Calculated properties

r2SCAN run on ZnBeSi2Sb3P [No. 1] finished: formation energy per atom = -0.06 eV per atom
TM run on Sn2ZrS3Se3 [No. 156] (remark: doubtful: it includes the strain energy of another functional's geometry) finished: formation energy per atom = -0.84 eV per atom
optB86b-vdW run on AlGa3N3P [No. 156] finished: formation energy per atom = -0.49 eV per atom
optB88-vdW run on Sn2Al3RuTi3 [No. 189] (remark: doubtful: it includes the strain energy of another functional's geometry) finished: formation energy per atom = -0.27 eV per atom
AM05 run on ordered Mo0.5W1.5Ta [No. 123] (remark: doubtful: it includes the strain energy of another functional's geometry) finished: formation energy per atom = -0.10 eV per atom
r2SCAN+rVV10 run on orthorhombic GeS finished: formation energy per atom = -0.34 eV per atom [experimental value: formation enthalpy -69 kJ/mol (orthorhombic)]
SevenNet-l3i5 (machine-learned potential) run on PdFe7 [No. 166] finished: formation energy per atom = -0.07 eV per atom
HSE06 run on MoB3 [No. 166] finished: formation energy per atom = -0.34 eV per atom